Computed values

Formula & Space group & Case & Theory & Remark & Result \\
\hline
Sc$_5$GeS$_5$ & C2/m & (100) surface, t$_{film}$ = 11.0 Å & HISS & - & density of states within about 0.2 eV of the Fermi level 0.374 states/eV per atom \\
FeCo4Ni & P3m1 & (11-20) surface, 6.1 Å film & r2SCAN & doubtful: the cells may differ in a second way, such as a distortion that only some of them made, so their differences needn't come from the stated change & density of states within about 0.2 eV of the Fermi level 0.836 states/eV per atom; spin polarisation near the Fermi level -61.76 % \\